Calculations on TlCd2O2(BO3) (C2/m) with HSE06 yield a computed Eg of 1.51 eV. With r2SCAN, we obtain for FeOsAl4 (I41/amd) a computed Eg of 0.37 eV. With r2SCAN, we obtain for orthorhombic LiCuO₂ (Pnnm) a computed Eg of 0.72 eV. Calculations on tetragonal Tl₂InAlP₄ (I4̄) with HSE06 yield a computed Eg of 1.05 eV.